Calculated properties

When an O atom (bonded to 2 In and 2 Zn at 1.95 to 2.21 Å) in amorphous indium zinc oxide with an atomic In:Zn ratio of 1:2 (quenched sample no. 3, free of defects) is calculated with r2SCAN with semicore states (remark: such values missed their lab check; a learned potential made the glass), the quadrupole coupling C_Q of ¹⁷O is -1.42 MHz. We ran LAK on r2SCAN geometries on an O atom (bonded to 1 In and 3 Zn; 3.51 Å from the defect) at an O vacancy (charge 0; the missing O was bonded to 3 In; nearest metals In at 1.3 Å, In at 1.7 Å, In at 3.4 Å, Zn at 3.5 Å and In at 3.5 Å) in amorphous indium zinc oxide with an atomic In:Zn ratio of 2:1 (remark: such values missed their lab check; a learned potential made the glass; the structure isn't a minimum in HSE06; it may ionize in a larger cell; includes a lasting rearrangement of the glass) and found that its quadrupole coupling C_Q of ¹⁷O is -2.27 MHz. We ran r2SCAN meta-GGA on an O atom (bonded to 2 In and 1 Ga; 3.68 Å from the defect) at an O vacancy holding two H (charge +2; as one H on metal and a hydroxyl; the missing O was bonded to 2 In and 2 Ga; nearest metals Ga at 1.8 Å, Ga at 1.9 Å, In at 2.7 Å, In at 3.2 Å and Ga at 3.5 Å) in amorphous indium gallium oxide with an atomic In:Ga ratio of 2:1 (remark: such values missed their lab check; a learned potential made the glass; includes a lasting rearrangement of the glass) and found that its quadrupole coupling C_Q of ¹⁷O is 5.38 MHz and its field-gradient asymmetry η is 0.17. We ran r2SCAN meta-GGA on an O atom (bonded to 3 In and 1 Zn; 3.13 Å from the defect) at an O vacancy with one H 2.9 Å away (charge -1; as H on metal; the missing O was bonded to 2 In, 1 Ga and 1 Zn; the metals nearest to the vacant site are In at 1.4 Å, Ga at 1.7 Å, In at 2.5 Å, Zn at 2.5 Å and In at 3.6 Å) in amorphous multicomponent oxide with In, Ga and Zn cations in a mole ratio of 3:1:1 (remark: such values missed their lab check; a learned potential made the glass; metals trap two of the electrons, and in HSE06 such forms are almost never as stable as charge +1) and found that its quadrupole coupling C_Q of ¹⁷O is 2.53 MHz and its field-gradient asymmetry η is 0.81. When an O atom (bonded to 3 In and 1 Zn; 3.35 Å from the defect) at an O vacancy (charge +2; the missing O was bonded to 4 In; nearest metals In at 2.1 Å, In at 2.4 Å, In at 2.6 Å, In at 3.1 Å and In at 3.1 Å) in amorphous indium zinc oxide with an atomic In:Zn ratio of 5:1 is calculated with LAK on r2SCAN geometries (remark: such values missed their lab check; a learned potential made the glass), the quadrupole coupling C_Q of ¹⁷O is -1.62 MHz. When an O atom (bonded to 3 Ga at 1.81 to 2.16 Å) in a-Ga$_{2}$O$_{3}$ (quenched sample no. 7, free of defects) is calculated with r2SCAN with semicore states (remark: such values missed their lab check; a learned potential made the glass), the quadrupole coupling C_Q of ¹⁷O is 5.70 MHz. When an O atom (bonded to 3 In; 3.57 Å from the defect) at an O vacancy holding one H (charge +1; as H on metal; the missing O was bonded to 2 In and 1 Ga; nearest metals In at 1.8 Å, In at 2.2 Å, Ga at 2.8 Å, In at 3.2 Å and In at 3.6 Å) in amorphous multicomponent oxide with In, Ga and Zn cations in a mole ratio of 10:1:1 is calculated with HSE06 on r2SCAN geometries (remark: such values missed their lab check; a learned potential made the glass), the quadrupole coupling C_Q of ¹⁷O is 5.11 MHz. We ran LAK on r2SCAN geometries on an O atom (bonded to 3 Ga; to 2 Ga without the defect; 3.25 Å from the defect) at interstitial H (charge +1; as a hydroxyl; nearest metals Ga at 2.4 Å, Zn at 2.5 Å, Ga at 3.0 Å, Ga at 3.1 Å and Ga at 3.2 Å) in amorphous Ga-Zn oxide (Ga:Zn = 5:1) (remark: such values missed their lab check; a learned potential made the glass) and found that its quadrupole coupling C_Q of ¹⁷O is 4.54 MHz.